First-principles data

* germanium at the coincidence-lattice interface between Ru(0001) and the Si-terminated (111) face of cubic 3C-SiC, one solute atom per 0.76 nm², matched at 4:3 surface cells, rotated by 30°, SiC strained by 1.4% and 1.4%: PBEsol (remark: the same calculation in r2SCAN missed its lab check; an idealized interface, with no sites tried inside the SiC; includes a transfer of charge that parted faces wouldn't have) Δ(2γ_int) per solute atom in the Rice-Wang model, solute on the SiC fracture surface (negative = embrittling) -1.15 eV
* θ-CuAl2(001) (Al-terminated)/α-quartz SiO2(0001) (O-terminated) CSL interface with Ru in place of Cu, one solute atom per 1.08 nm², matched at 3:5 surface cells, rotated by 15°, SiO2 strained by 3.5% and -0.4%: RPBE (remark: the same calculation in r2SCAN missed its lab check; an idealized interface, with no sites tried inside the SiO2; the partner has distorted; the conductor would break within itself first; the fracture surfaces are metastable; the bare oxygen-rich face may have a lower form) Δ(2γ_int) per solute atom in the Rice-Wang model, solute on the CuAl2 fracture surface (negative = embrittling) 0.23 eV
* Si at the Σ13 (510)[001] symmetric tilt grain boundary in fcc Cu, one solute atom per 0.98 nm²: PBEsol (remark: only its sign in r2SCAN was checked against measurements) Rice-Wang ΔW_sep per solute, most favorable free-surface site on either side of the fracture (< 0 embrittling) -0.04 eV
* Ni impurity at the (21-31) twin boundary of hcp Ru, one solute atom per 0.93 nm²: PBEsol (remark: only its sign in r2SCAN was checked against measurements) Rice-Wang ΔW_sep per solute, most favorable free-surface site on either side of the fracture (< 0 embrittling) -0.34 eV